DFT results

1. Ta2CoRu5 (I4/mmm): LDA density of states within about 0.4 eV of the Fermi level 1.075 states/eV per atom, energy of mixing from TaCo3 and TaRu3 in the Pm-3m structure 21.78 meV/atom
2. GaLaYZn (Imm2): HISS+SOC density of states within about 0.4 eV of the Fermi level 0.546 states/eV per atom
3. Fe8Co2InSn (I4/mmm): r2SCAN density of states within about 0.4 eV of the Fermi level 0.641 states/eV per atom, spin polarisation near the Fermi level -52.87 %, largest spin moment on one atom 2.936 μB
4. Mo2Nb2Se5Te3 (P3m1): revTPSS density of states within about 0.4 eV of the Fermi level 0.462 states/eV per atom, largest spin moment on one atom 0.005 μB
5. Ba4Pt2ZnCuSb4 (Imm2): rev-vdW-DF2 density of states within about 0.4 eV of the Fermi level 0.273 states/eV per atom
6. Hf3Te2 (I4/mmm): rVV10 density of states within about 0.4 eV of the Fermi level 0.622 states/eV per atom
7. Br4OTlW (C2/m): HISS density of states within about 0.4 eV of the Fermi level 0.334 states/eV per atom
8. B6NbW2 (R-3m): optB88-vdW density of states within about 0.4 eV of the Fermi level 0.372 states/eV per atom
9. TiSi (P21/m): LDA density of states within about 0.4 eV of the Fermi level 0.437 states/eV per atom
10. FrRbS4 (C2/m): HSE12s density of states within about 0.4 eV of the Fermi level 0.309 states/eV per atom
11. As2La6PSb3 (C2/m): HSE06 density of states within about 0.4 eV of the Fermi level 0.095 states/eV per atom, energy of mixing from La2AsSb and La2PSb in the R-3m structure 1.099 meV/atom
12. CoGe2 (I4/mcm): HSE06 density of states within about 0.4 eV of the Fermi level 0.282 states/eV per atom
13. Hf2Pt9Ti (P-3m1): LDA density of states within about 0.4 eV of the Fermi level 0.489 states/eV per atom
14. Au2CuPd6Zn3 (Cmmm): HSEsol density of states within about 0.4 eV of the Fermi level 0.191 states/eV per atom
15. BaCaMo4O8 (Amm2): MS-B86bl density of states within about 0.4 eV of the Fermi level 0.305 states/eV per atom
16. N6W5Zr (P-3m1): rVV10 density of states within about 0.4 eV of the Fermi level 0.562 states/eV per atom
17. Sc4Au6CuPd (I4mm): HSE06 density of states within about 0.4 eV of the Fermi level 0.316 states/eV per atom
18. Ga2NP (Cm): HSE06+D3(BJ) density of states within about 0.4 eV of the Fermi level 0.040 states/eV per atom
19. Sc4InGa (Amm2): PBEsol density of states within about 0.4 eV of the Fermi level 1.174 states/eV per atom, highest zone-centre vibration of the computed cell 257.4 cm⁻¹
20. CSSeTa2 (Cm): LDA density of states within about 0.4 eV of the Fermi level 0.222 states/eV per atom
21. AuSn (I4/mmm): PBEsol density of states within about 0.4 eV of the Fermi level 0.450 states/eV per atom, highest zone-centre vibration of the computed cell 135.2 cm⁻¹
22. Mo2O8W (P-3m1), (0001)-plane biaxial strain: +1.5%: BEEF-vdW density of states within about 0.4 eV of the Fermi level 0.300 states/eV per atom
23. La4NiPt3Si4 (C2): vdW-DF3-opt2 density of states within about 0.4 eV of the Fermi level 0.699 states/eV per atom
24. Hg3Mg3S4Se2 (P4mm): r2SCAN+SOC density of states within about 0.4 eV of the Fermi level 0.203 states/eV per atom